{"compound": "4H-SiC", "space_group": "P63mc", "system": "interstitial Ru, net spin 1 μB at charge +1 and 0 μB at charge 0, in a metastable form at charge +1", "method": "DD-r2SCAN", "remark": "one charge is never the lowest (negative U)", "offset ΔQ of the potential energy curve minima for charge states +1 and 0 [amu^½ Å]": 1.12, "largest atom displacement on changing charge state, +1/0 [Å]": 0.08}